Calculated properties

Within HSE06, Pb6SiO8 in F-43m is found to have a computed least direct gap of 3.41 eV. Within HSE06, Ti₃Sc₄O₁₂ in P1̄ is found to have a computed least direct gap of 4.51 eV.